## cubic In2O3, defect pair of nitrogen incorporated on the oxygen sublattice and a hydrogen interstitial defect, charge +1, spin 1/2, about C1 symmetry, nucleus: In with 4 O at 2.07 to 2.23 Å and 1 N at 2.15 Å, 2.15 Å from the atom with the most spin
r2SCAN on HSE06 geometries results
remark: this charge is never the stable one; the isotropic part lacks core polarization
A_iso(¹¹⁵In): -202 MHz
b(¹¹⁵In) (A∥ = a + 2b): -4.12 MHz

## InGaZnO4 (space group P2/m), vacancy of Zn next to interstitial H, Ga and Zn ordered in rows, charge 0, spin 1/2, about C1 symmetry, nucleus: In with 6 O at 2.14 to 2.24 Å, 3.08 Å from the atom with the most spin
DD-PBE0 on HSE06 geometries results
remark: this charge is never the stable one; the isotropic part lacks core polarization
A_iso(¹¹⁵In): -19.5 MHz
b(¹¹⁵In) (A∥ = a + 2b): -0.69 MHz